With harmonic transition-state theory on rev-vdW-DF2, we obtain for the splitting of surface-bound H2O into surface-bound OH and H on the ruthenium (0001) surface already carrying 1.9 cyclopentadienyl ligands per square nanometer (simulation cell of 1.59 nm² in the surface plane) (remark: this method missed its lab check on clean surfaces' barriers; any barrier to entering the layer is left out) a log10 of the reaction probability per collision from the gas (300 °C, if the layer doesn't block it) of -2.9.

With harmonic transition-state theory on RPBE//rev-vdW-DF2, we obtain for CO* → C* + O* on C-precovered Rh(211) (5.6 C atoms/nm²) (simulation cell of 1.07 nm² in the surface plane) (remark: the layer has a lower arrangement that the search missed; the layer rearranges into a lower form than its reference) a log10 of the reaction probability per collision from the gas (300 °C, if the layer doesn't block it) of -15.2.

Calculations on (CH3)3CNH2* decomposition to CH3C(CH2)(CH3)NH2* + H* over Mo(110) in the presence of coadsorbed ethylcyclopentadienyl (EtCp) at 2.3 nm⁻² (simulation cell of 1.75 nm² in the surface plane) with harmonic transition-state theory on r²SCAN+rVV10//rev-vdW-DF2 (remark: the same calculation in rev-vdW-DF2 missed its lab check on clean surfaces' barriers; any barrier to entering the layer is left out; may be too fast, as any rise to the separated fragments isn't counted) yield a log10 of the reaction probability per collision from the gas (300 °C, if the layer doesn't block it) of -4.0.

Calculations on the reaction Ir(MeCp)(chd)* → Ir(cyclo[C(CH2)CHCHCHCH])(chd)* + H* on Ir(111) precovered with 5.6 CO per nm² (1.61 nm² cell, chd: 1,3-cyclohexadiene) with harmonic transition-state theory on rev-vdW-DF2 (remark: this method missed its lab check on clean surfaces' barriers; any barrier to entering the layer is left out; may be too fast, as any rise to the separated fragments isn't counted) yield a log10 of the reaction probability per collision from the gas (300 °C, if the layer doesn't block it) of -1.8.

Calculations on MoI4* dissociation to MoI3* + I* on the (112) face of Si-terminated tetragonal MoSi2 carrying 6.5 CH3 per nm² (simulation cell of 1.24 nm² in the surface plane) with harmonic transition-state theory on optB88-vdW//rev-vdW-DF2 (remark: the same calculation in rev-vdW-DF2 missed its lab check on clean surfaces' barriers; the layer has a lower arrangement that the search missed; the barrier may be far too high, as the path may not begin at the reactant's lowest pose; the surface itself rearranges; the layer rearranges into a higher form than its reference, and a lower one may exist; close to its periodic image, so may depend on the cell's size; may include a further rebuilding of the surface; getting through the layer probably has a higher barrier; may be too fast, as any rise to the separated fragments isn't counted) yield a log10 of the reaction probability per collision from the gas (300 °C, if the layer doesn't block it) of -10.7.

With harmonic transition-state theory on r²SCAN+rVV10//rev-vdW-DF2, we obtain for the reaction AlI* → Al* + I* on Al/Co-terminated CoAl(110) precovered with 6.6 O per nm² (0.91 nm² cell) (remark: the same calculation in rev-vdW-DF2 missed its lab check on clean surfaces' barriers; the energy of spin polarization is rev-vdW-DF2's; any barrier to entering the layer is left out; the slab's lower magnetic state isn't used) a log10 of the reaction probability per collision from the gas (300 °C, if the layer doesn't block it) of 0.0.